## silicon (space group Fd-3m, cubic), substitutional Te on the Si site at the 90° Shockley partial dislocation, Burgers vector 1/6⟨112⟩, line along ⟨110⟩, glide plane (111), core structure: glide set, with the single-period reconstruction, one defect per 15.4 Å of line
r2SCAN meta-GGA results
nearest-neighbor distance of Te at the dislocation core, charge state 0: 2.56 Å
Löwdin charge on Te at the dislocation core in charge state 0: 0.36 e
distance from the dislocation core center to the most stable site, q = 0: 1.1 Å
excess Voronoi volume of its most stable site in the clean dislocation core, for charge state 0: 0.0 %

## In interstitial near the amorphous HfO2/amorphous InGaZn4O7 interface, 6.8 Å into the amorphous InGaZn4O7 from interface 1, bonded to 5 O at charge +3, Fermi level at the VBM of amorphous InGaZn4O7, against tetragonal In
r2SCAN meta-GGA results
remark: one site in one model; includes a wider rearrangement of the stack; the defect moves or rebonds away from this site; not converged with the cell's size; not checked against measurements
formation energy for a defect charge of +3: -4.70 eV